Computed values

Bi5S8(100) [F-43m, cubic] was studied in RPBE (remark: relaxed again to a volume 9% larger than its try's), where its E_ads of NH3 (RPBE) equals -0.28 eV.

Within RPBE, BiAlO2(10-10) [P6_3/mmc, hexagonal] is found to have an E_ads of NH3 (RPBE) of -0.54 eV.

Within RPBE, double perovskite Sr2CeIrO6(001) (slab: large) is found to have an E_ads of NH3 (RPBE) of -1.09 eV.

Within RPBE, the (100) surface of GaV3O9 [C2/c] (remark: relaxed again to a volume 10% larger than its try's) is found to have an E_ads of NH3 (RPBE) of -1.48 eV.

Within RPBE, AgGeSiP3(010) [Cm, monoclinic] is found to have an E_ads of NH3 (RPBE) of -1.08 eV.